First-principles data

With optB88-vdW//r²SCAN+rVV10, we obtain for the reaction [C4H6O2]H* + RuO4 → [C4H6O2]ORuO2(OH)* at a full inhibitor layer of butanoic acid (bound by nPrCOOH + NH2* → C4H7O2* + NH3; 4.3 per nm²), less one molecule per cell, on amorphous Si3N4 with 4.3 NH2 and 4.3 NH per nm² (1.16 nm² cell) (remark: not checked against measurements; its edge-sharing tetrahedra may be unusually reactive; one patch of a glass that a learned potential made; the slab has a lower form) an apparent activation energy relative to the separated reactants of 0.57 eV, an E<sub>a</sub> from the adsorbed state of 1.12 eV and an E(adsorbed products) − E(separated reactants) of -0.86 eV.

With rev-vdW-DF2//r²SCAN+rVV10, we obtain for the reaction [C6H6N]* + Hf(NMe2)4 → NMe2* + [C6H6N]Hf(NMe2)3 (Hf(NMe2)4 = tetrakis(dimethylamido)hafnium) at a full inhibitor layer of aniline (bound by aniline → C6H6N* + ½ H2; 4.3 per nm²), less one molecule per cell, on bare NiAl(110) (0.92 nm² cell) (remark: not checked against measurements; from a constrained structure, not a true saddle) an apparent activation energy relative to the separated reactants of 1.33 eV.

With rev-vdW-DF2//r²SCAN+rVV10, we obtain for the reaction O-[C3H7Cl2Si]* + MoCl5 → O-MoCl4* + [C3H7Cl2Si]Cl at a full inhibitor layer of trichloro(propyl)silane (bound by Si(nPr)Cl3 + H* → SiC3H7Cl2* + HCl; 2.7 per nm²) on amorphous Al<sub>2</sub>O<sub>3</sub> surface bearing 7.2 OH groups per nm² (1.11 nm² of surface per supercell) (remark: not checked against measurements; one patch of a glass that a learned potential made; the slab has a lower form) an apparent activation energy relative to the separated reactants of 0.90 eV, an E<sub>a</sub> from the adsorbed state of 1.61 eV, an E(adsorbed products) − E(separated reactants) of -0.04 eV and an overall reaction energy, separated reactants to separated products of -0.03 eV.

Calculations on the etch step (*O)3SiF + HCl(g) + H2O(g) → (*O)2SiClF + *OH + H2O(g) (HCl breaking the Si-O back bond, with H2O as the proton's relay) on α-cristobalite SiO<sub>2</sub> cut along the (101) plane and hydroxylated to 4.9 Q³ Si–OH groups per nm² (simulation box with 1.63 nm² in-plane area) with HSE06-D3(BJ)//r²SCAN+rVV10 with a CCSD(T) cluster correction (remark: r2SCAN+rVV10 missed its lab check on barriers) yield an E<sub>TS</sub> (relative to separated reactants) of 0.80 eV and a transition-state energy relative to the adsorbed products of 0.39 eV.

Calculations on the reaction Ru(tmm)(CO)3 → Ru(tmm)(CO)2* + CO* (Ru(tmm)(CO)3 = tricarbonyl(trimethylenemethane)ruthenium) at a full inhibitor layer of pivalic acid (bound by tBuCOOH → C5H9O2* + ½ H2; 3.8 per nm²), less one molecule per cell, on bare ruthenium(0001) (1.57 nm² of surface per supercell) with optB88-vdW//r²SCAN+rVV10 (remark: not checked against measurements; the inhibitors move aside, over an unknown barrier; the top may be a constrained point on the way into the layer) yield an apparent activation energy relative to the separated reactants of -0.03 eV and an E<sub>TS</sub>(inhibited) − E<sub>TS</sub>(uninhibited), each at its best site of 3.12 eV.

Calculations on the reaction Ru(PhEt)(Et-chd) → Ru(PhEt)* + Et-chd (Ru(PhEt)(Et-chd) = (1-ethyl-1,4-cyclohexadiene)(ethylbenzene)ruthenium) on amorphous TiO<sub>2</sub> surface bearing 4.1 OH groups per nm² (1.46 nm² of surface per supercell) with r²SCAN+rVV10 (remark: this method missed its lab check on barriers; a higher saddle may lie on the way; a lower path may exist; its electronic state is in doubt; may be too low, as electrons probably enter the slab's coarsely sampled conduction band; one patch of a glass that a learned potential made) yield an apparent activation energy relative to the separated reactants of -0.18 eV.

Calculations on the reaction Si-OH + HF → Si-F + H2O of one molecule with one Si-OH bond in amorphous SiO<sub>2</sub> with one OH group per six Si atoms (Si<sub>36</sub>O<sub>75</sub>H<sub>6</sub> model) (mean value for 3 representative bonds) with PBE0-D3(BJ) on r²SCAN+rVV10 geometries (remark: barely checked against measurements; the glass is a bond-switching model; probably about 0.2 eV too low, to judge by coupled cluster on molecules; at some sites a higher saddle may lie on the way) yield a barrier height ΔE‡ relative to the infinitely separated molecule and glass of 0.75 eV and an activation barrier ΔE‡ referenced to the molecule's most stable precursor state at the bond of 1.20 eV.

With optB88-vdW//r²SCAN+rVV10, we obtain for the reaction [C4H9S]* + Mo(C6H6)2 → [C4H9S]Mo(C6H6)* + C6H6 at a full inhibitor layer of butanethiol (bound by BuSH → C4H9S* + ½ H2; 5.6 per nm²), less one molecule per cell, on bare TiN(100) (1.78 nm² cell) (remark: not checked against measurements; a structure isn't fully relaxed; from a constrained structure, not a true saddle; the reference layer relaxed to a lower form) an apparent activation energy relative to the separated reactants of 2.75 eV.

With optB88-vdW//r²SCAN+rVV10, we obtain for the reaction pyridine → C5H5N* (in which its C bonds to the surface's O) on disordered RuO2 layer on Ru(0001), with 3.8 OH per nm² (a model of ruthenium's native oxide) (1.57 nm² cell) (remark: r2SCAN+rVV10 missed its lab check on barriers; a higher saddle may lie on the way; its electronic state is in doubt; one patch of a glass that a learned potential made) an apparent activation energy relative to the separated reactants of 0.44 eV.

With r²SCAN+rVV10, we obtain for the reaction O-H* + HfCl4 → O-HfCl3* + HCl at a full inhibitor layer of bis(dimethylamino)dimethylsilane (bound by SiMe2(NMe2)2 + H* → SiC4H12N* + C2H7N; 1.7 per nm²) on amorphous HfO<sub>2</sub> surface bearing 6.7 OH groups per nm² (1.19 nm² of surface per supercell) (remark: not checked against measurements; one patch of a glass that a learned potential made) an apparent activation energy relative to the separated reactants of -0.73 eV, an E<sub>a</sub> from the adsorbed state of 1.46 eV and an E<sub>TS</sub>(inhibited) − E<sub>TS</sub>(uninhibited), each at its best site of 0.91 eV.

Calculations on the reaction Si-Si + H2 → Si-H + H-Si of one molecule with one Si-Si bond in hydrogenated amorphous silicon carbide (SiC:H) with 42% H (modelled as Si40C44H60) (at one 2.29 Å bond picked for a low transition state, with the attacked Si bonded to 2 C and 2 Si, and the leaving Si to 1 H, 2 C and 1 Si at angles of 94°, 107° and 116° to the bond) with r²SCAN+rVV10 (remark: barely checked against measurements; the glass is a bond-switching model; other bonds change too; probably about 0.2 eV too low, to judge by coupled cluster on molecules) yield a barrier height ΔE‡ relative to the infinitely separated molecule and glass of 1.55 eV and an activation barrier ΔE‡ referenced to the molecule's most stable precursor state at the bond of 1.43 eV.

With rev-vdW-DF2//r²SCAN+rVV10, we obtain for the reaction Mo(NtBu)2(NMe2)2 → Mo(NtBu)2(NMe2)* + NMe2* (Mo(NtBu)2(NMe2)2 = bis(tert-butylimido)bis(dimethylamido)molybdenum) at a full inhibitor layer of butylphosphonic acid (bound by BuPO3H2 → PC4H10O3* + ½ H2; 5.4 per nm²), less one molecule per cell, on bare W(110) (1.48 nm² cell) (remark: not checked against measurements; from a constrained structure, not a true saddle; its electronic state is in doubt; the inhibitors move aside, over an unknown barrier; the reference layer relaxed to a lower form) an apparent activation energy relative to the separated reactants of 9.25 eV, an E<sub>a</sub> from the adsorbed state of 9.85 eV and an E<sub>TS</sub>(inhibited) − E<sub>TS</sub>(uninhibited), each at its best site of 14.00 eV.

With r²SCAN+rVV10, we obtain for the reaction HfCp(NMe2)3 → Hf(C5H5)(NMe2)2* + NMe2* (HfCp(NMe2)3 = (cyclopentadienyl)tris(dimethylamido)hafnium) at a full inhibitor layer of butanethiol (bound by BuSH → C4H9S* + ½ H2; 6.1 per nm²), less one molecule per cell, on bare copper(111) (1.48 nm² of surface per supercell) (remark: not checked against measurements; a surface atom is drawn up, over an unknown barrier; from a constrained structure, not a true saddle; its electronic state is in doubt) an apparent activation energy relative to the separated reactants of 3.44 eV, an E<sub>a</sub> from the adsorbed state of 4.21 eV and an E<sub>TS</sub>(inhibited) − E<sub>TS</sub>(uninhibited), each at its best site of 4.22 eV.

Calculations on the reaction Si-O + NH3 → Si-NH2 + H-O of one molecule with one Si-O bond in amorphous SiOCN (hydrogen content 11 at.%, cell composition Si<sub>40</sub>O<sub>40</sub>N<sub>18</sub>C<sub>10</sub>H<sub>14</sub>) (attack on one representative Si center with 1 O, 2 N and 1 C neighbors, breaking its 1.63 Å bond to the O that bridges 2 Si at 114°) with PBE0-D3(BJ) on r²SCAN+rVV10 geometries (remark: barely checked against measurements; the glass is a bond-switching model; probably about 0.2 eV too low, to judge by coupled cluster on molecules) yield a barrier height ΔE‡ relative to the infinitely separated molecule and glass of 2.14 eV and an activation barrier ΔE‡ referenced to the molecule's most stable precursor state at the bond of 2.88 eV.

Calculations on the reaction O-H* + MoO2Cl2 → O-MoO2Cl* + HCl at a full inhibitor layer of acetic acid (bound by AcOH + OH* → C2H3O2* + H2O; 4.5 per nm²), less one molecule per cell, on monoclinic ZrO<sub>2</sub>(-111), hydroxylated (4.5 bridging OH per nm²) (1.33 nm² of surface per supercell) with optB88-vdW//r²SCAN+rVV10 (remark: not checked against measurements) yield an apparent activation energy relative to the separated reactants of -0.73 eV, an E<sub>a</sub> from the adsorbed state of 1.18 eV, an E<sub>TS</sub>(inhibited) − E<sub>TS</sub>(uninhibited), each at its best site of 1.13 eV and an overall reaction energy, separated reactants to separated products of -0.80 eV.

With RPBE//r²SCAN+rVV10, we obtain for the reaction HfCp2Me2 → C12H15Hf* + H* (by C-H scission; HfCp2Me2 = bis(cyclopentadienyl)dimethylhafnium) on bare Pt(111) (1.07 nm² cell) (remark: r2SCAN+rVV10 missed its lab check on barriers; its electronic state is in doubt) an apparent activation energy relative to the separated reactants of 1.31 eV.

With HSE06-D3(BJ)//r²SCAN+rVV10, we obtain for the reaction PH3(g) → PH2* + H* (dissociative adsorption) at the two atoms of one dimer (bare Ge and bare Ge) on clean Si(001)-2x1 (slab model with a 2.36 nm² lateral cell) (remark: r2SCAN+rVV10 missed its lab check on barriers) a TS energy vs. separated reactants of -0.22 eV and a reverse activation energy of 1.49 eV.

Calculations on the reaction Si-H + H2O → Si-OH + H2 of one molecule with one Si-H bond in Si-rich hydrogenated amorphous silicon nitride (a-SiN:H, 13 at.% H, Si<sub>52</sub>N<sub>56</sub>H<sub>16</sub> supercell) (mean value for 3 representative bonds) with PBE0-D3(BJ) on r²SCAN+rVV10 geometries (remark: barely checked against measurements; the glass is a bond-switching model; probably about 0.2 eV too low, to judge by coupled cluster on molecules) yield a barrier height ΔE‡ relative to the infinitely separated molecule and glass of 1.41 eV and an activation barrier ΔE‡ referenced to the molecule's most stable precursor state at the bond of 1.86 eV.

Calculations on the reaction Si-CH3 + NH3 → Si-NH2 + CH4 of one molecule with one Si-CH3 bond in Si<sub>27</sub>C<sub>18</sub>O<sub>45</sub>H<sub>54</sub> supercell representing low-k OSG (SiCOH) with 2 terminal methyls per 3 Si (at one 1.83 Å Si–C linkage selected for a low-energy final state, target Si bonded to 3 O and 1 C, leaving C to 3 H and 1 Si, with Si–C–X angles of 110°, 111° and 113°) with r²SCAN+rVV10 (remark: barely checked against measurements; the glass is a bond-switching model; probably about 0.2 eV too low, to judge by coupled cluster on molecules) yield a barrier height ΔE‡ relative to the infinitely separated molecule and glass of 1.91 eV and an activation barrier ΔE‡ referenced to the molecule's most stable precursor state at the bond of 2.18 eV.

Calculations on the reaction Hf-O + H2O → Hf-OH + H-O of one molecule with one Hf-O bond in amorphous Hf<sub>2</sub>Si<sub>2</sub>O<sub>5</sub>N<sub>2</sub> network (mean value for 3 representative bonds) with PBE0-D3(BJ) on r²SCAN+rVV10 geometries (remark: barely checked against measurements; a learned potential made the glass; probably about 0.2 eV too low, to judge by coupled cluster on molecules; the search is unsure in glasses with a metal; many such bonds gave no path; at some sites the attacked bond doesn't fully break; a higher saddle may lie on the way; at some sites a higher saddle may lie on the way) yield a barrier height ΔE‡ relative to the infinitely separated molecule and glass of 1.09 eV.